* Co3Al2 (I4/mmm): r2SCAN+rVV10 formation energy per atom -0.37 eV/atom
* CaRuO4 (P-1): r2SCAN atomic volume 12.8 Å³ per atom
* LaNdMn2As2Te2 (P3m1): r2SCAN+rVV10 shear modulus of elasticity 18 GPa, elastic modulus 47 GPa
* Fe2Co (I4/mmm): r2SCAN magnetic polarization (J = μ_0M) from r2SCAN 2.50 T
* HgTeO2F2 (Cmcm), (110) surface: r2SCAN surface energy σ 0.26 J/m^2
* RuV2O5 (C2): r2SCAN+U atomic volume 10.3 Å³ per atom
* NiFe3O6 (P21): r2SCAN+U max. atomic moment 3.87 μB, μ0M 0.00 T, magnetic energy difference ΔE = E_other − EFM (lowest-energy other order) -157 meV per magnetic atom
* spinel cobalt rhodite, double counting: following, bands: pbesol, kelvin: 600: PBEsol+DMFT at 600 K, paramagnetic DMFT band gap in the paramagnetic phase 2.1 eV, largest long-lived local moment of the paramagnet along a single axis from dynamical mean-field theory 2.86 μB, maximum instantaneous local moment along a single axis (DMFT) 2.89 μB